DFT results

Task: estimate the HSE06 ΔSCF on r2SCAN+rVV10 geometries result for an Al atom (bonded to 3 Cl, and to 2 F of the surface) of intact adsorbed AlCl3 on AlN(0001), with three F for every four top Al atoms (coverage 1.00 per nm²) (remark: its lab check passed, but had no case like this; the slab has an unscreened polarization field; partly dissociated, with a bond stretched by over 18%; the slab's own field lowers the top's lines by roughly 0.55 eV against the substrate's; its calibration, in a metal, may not carry over; at best metastable, as a reacted form is lower; a bond of the surface opens).
Answer: Al 2p3/2 core-level binding energy (CLBE, from the surface's pre-adsorption vacuum level, aligned to one measured peak) 82.49 eV

Q: What does r2SCAN ΔSCF on r2SCAN+rVV10 geometries give for an Al atom (in C2H6Al; bonded to 2 C, and to 2 O of the surface) of the adsorbed product of the step O-H* + AlMe3 → O-AlMe2* + CH4 on anatase TiO2(001) hydroxylated to 4.7 terminal OH groups/nm² (θ = 0.78 nm⁻²) (remark: its lab check passed, but had no case like this; the real surface's full reconstruction is left out; its calibration, in a metal, may not carry over; the product may have lower forms)?
A: The Al 2p3/2 core-level binding energy (CLBE, from the surface's pre-adsorption vacuum level, aligned to one measured peak) is 78.13 eV.

Q: What does r2SCAN ΔSCF on r2SCAN+rVV10 geometries give for a surface Al atom (bonded to 3 O, and to N of the adsorbate; 2.2 Å below the adsorbate-free surface's top heavy atom) beside the adsorbed product of the step O-H* + Zr(NMe2)4 → O-Zr(NMe2)3* + HNMe2 on α-Al2O3(0001) with mixed termination after chlorination, 5.1 terminal Cl and 5.1 bridging OH per square nanometre (θ = 0.73 nm⁻²) (remark: its lab check passed, but had no case like this; its calibration, in a metal, may not carry over; the product may have lower forms)?
A: The Al 2p3/2 core-level binding energy (CLBE, from the surface's pre-adsorption vacuum level, aligned to one measured peak) is 81.06 eV.

Task: estimate the HSE06 ΔSCF on r2SCAN+rVV10 geometries result for an Al atom (bonded to 3 C, and to F of the surface) of intact adsorbed AlMe3 on β-Si3N4(0001) with 6.0 F and 6.0 NH per nm² (coverage 0.67 per nm²) (remark: its lab check passed, but had no case like this; its calibration, in a metal, may not carry over; at best metastable, as a reacted form is lower).
Answer: Al 2p3/2 core-level binding energy (CLBE, from the surface's pre-adsorption vacuum level, aligned to one measured peak) 77.86 eV